Ga3Ti10As3 [P-62m], vanadium on the Ti site (next to 2 As, 3 Ga and 10 Ti), substituted fraction x = 1/20 by r2SCAN+rVV10 -> ΔE_sub 0.80 eV
Al5Ni2RuTi2(110) slab [P4/mmm], film thickness 4.1 Å by SevenNet-0 (machine-learned potential) -> γ_surf 1.75 J/m2
NiCu3 [P4/mmm], neutral O interstitial, 32-atom cell, Ni-rich by LDA (remark: doubtful: it includes the strain energy of another functional's geometry) -> ΔEf -0.12 eV
W4Ta5(110) slab [I4/mmm], film thickness 13.7 Å by HISS -> work function 5.13 eV
GaCr3Mg2S8 [R-3m], neutral Mg antisite on the Cr site, 28-atom host supercell by HSE06 (remark: not the ground state) -> theoretical width of the largest electronic gap close to EF 1.651 eV, theoretical ε(lowest unoccupied) − ε(highest occupied) 0.000 eV, net μ_spin per cell 14 μB, highest spin magnetic moment among all atomic sites 3.067 μB
SnSr2I6 [C2/m], two-dimensional structure, 1 layer thick by optB86b-vdW -> electron affinity χ 3.75 eV
CrBaP2O7 [P-1], Ga on the Cr site, substituted fraction x = 1/4 by LDA+U -> net μ_spin per cell 13 μB, highest spin magnetic moment among all atomic sites 3.782 μB
Ni6Nb2Ta5(10-11) slab [R-3m], film thickness 8.3 Å by PBEsol -> work function 4.37 eV
Al2Co3Ti(110) slab [P4/mmm], film thickness 8.2 Å by PBEsol -> γ_surf 2.13 J/m2
Rh5Mo4W [P4/mmm], Hf on the Mo site (site 2 of 2), doped with 25% hafnium by SCAN+rVV10 -> N(E) within ~0.4 eV of EF 0.627 states/eV per atom
AsP5 [Cm], two-dimensional structure, 2 layers thick by r2SCAN+D3(BJ) -> me* 0.19 m₀
MnCa2Br6, neutral Mn antisite on the Ca site in a sheet, 27-atom simulation cell, with respect to the elemental phases by HSE06 -> ΔEf 2.78 eV
ZnCo2Si(110) slab [P4/mmm], film thickness 7.6 Å by optPBE-vdW (remark: doubtful: it includes the strain energy of another functional's geometry) -> γ_surf 1.79 J/m2
Rh2TaMg(110) slab [P4/mmm], film thickness 6.4 Å by PBEsol -> work function 4.52 eV
InMn4Hf [F-43m], Ti on the Hf site, substituted fraction x = 1/4 by PBEsol -> ΔE_sub 0.01 eV
Ga2CuSc2 [P4/mbm], neutral Ga antisite on the Sc site, 30-atom simulation cell, with respect to the elemental phases by r2SCAN -> ΔEf 1.67 eV
Zr2Al4C5 [R-3m], Hg on the Al site (site 1 of 2), doped with 8.33% mercury by PBEsol -> N(E) within ~0.4 eV of EF 0.221 states/eV per atom
Ru3RhCo5 [Fmm2] by r2SCAN -> formation enthalpy 0.15 eV/atom
Ga2IrBa(10-10) slab [P63/mmc], film thickness 11.1 Å by SG4 -> theoretical Eg 0.00 eV
RuMnNbTi(110) slab [F-43m], film thickness 4.3 Å by PBEsol+SOC -> total magnetic moment per atom 0.56 μ_B/atom
AuNi3Sn3 [Cm], (010) surface, 6.0 Å film by r2SCAN -> work function 4.58 eV
NbRu5NiAl5 [I-4m2] by r2SCAN -> lattice constant a 4.246 Å, unit-cell parameter c 17.95 Å
Zn4Sb3PI4 [Cm] by HSE06+D3(BJ) -> 50th-percentile optical transition energy 4.827 eV
Al3Co2Rh [P4/mmm], neutral Co antisite on the Rh site, 24-atom host supercell by PBEsol -> mean radial shift ⟨Δr⟩ of the defect's first neighbours (negative if inward) -0.038 Å, maximum host-atom displacement Δr_max 0.038 Å